| Formula | Symmetry | System | Theory | Remark | Static dielectric constant |
|---|---|---|---|---|---|
| InB4PSb4 | I-4 | - | PBEsol | doubtful | 16 |
| C₂O₆RbSc | R3̄, rhombohedral | - | PBEsol | - | 9 |
| LuO₈Ta₂Y | C2, monoclinic | - | PBEsol | - | 20 |
| Ga₃InMg₂O₈ | R3̄m, rhombohedral | - | PBEsol | - | 11 |
| SrPbTi2SnO8 | Cm | - | PBEsol | - | 38 |
| CdGeK₂S₄ | I4̄, tetragonal | constrained to the K₂CdGeSe₄ lattice | r2SCAN | - | 18 |
| NaBC | P63/mmc | -1.5% biaxial strain in the (0001) plane | LDA | doubtful | 11 |
| Li₂LuSe₄Y | P2/m, monoclinic | - | PBEsol | - | 18 |
| LaMoN3 | Pmc21 | +1.6% uniaxial strain along [010] | r2SCAN | - | 57 |
| MgP2O6 | P-31m | - | PBEsol | - | 9 |
| CsClF6 | R-3 | -1.6% biaxial strain in the (0001) plane | PBEsol | - | 9 |
| La4Y2O9 | P-3m1 | - | PBEsol | - | 24 |